First-principles data

Ba₆RhS (No. 148) | r2SCAN | magnetisation: 0.024 T | spin polarisation at Fermi level: -53 %